Computed values

Crystal, Symmetry, Theory, Shear modulus μ [GPa], Elastic modulus (E) [GPa], observed
Cu4Pd12S7, "I-43m, No. 217", r²SCAN, 33, 90, -
ScAl3SiC4, "P3m1, No. 156", r²SCAN, 149, 351, -
SrCrO3, "P4/mmm, No. 123", r²SCAN+U, 118, 293, -
Y2(CN2)3, "C2/m, No. 12", r²SCAN, 46, 122, -
CuPN2, "I-42d, No. 122", r²SCAN, 108, 279, -
Sc3O4F, "Cc, No. 9", r²SCAN, 67, 174, -
Na5TlCo2Hf2V6O24, C2, r²SCAN, 35, 91, -
rock-salt HfC, Fm-3m, r²SCAN, 195, 463, "shear modulus = 195 GPa (B1 NaCl, 298 K), Young's modulus = 424 GPa (rock salt)"
MgTaRuIr, "F-43m, No. 216", r²SCAN, 133, 336, -
SnTe, "Pnma, No. 62", r²SCAN, 12, 31, "SnTe (Fm-3m): shear modulus = 19.7 GPa (ultrasonic pulse echo), Young's modulus = 51.2 GPa (ultrasonic pulse echo)"
hcp Zn, -, r²SCAN+rVV10, 47.6, 121, "shear modulus = 41.9 GPa (hexagonal), Young's modulus = 94 GPa (polycrystal, isotropic)"
GdCuHg30Se8S24, "Cm, No. 8", r²SCAN+rVV10, 12, 33, -
NiZnSi, F-43m, r²SCAN, 40, 111, -
Na2BiSbO6, "Pnn2, No. 34", r²SCAN, 49, 127, -
Ca2ZrO4, "Pbca, No. 61", r²SCAN, 64, 165, -
MnGa, "R-3m, No. 166", r²SCAN, 55, 135, -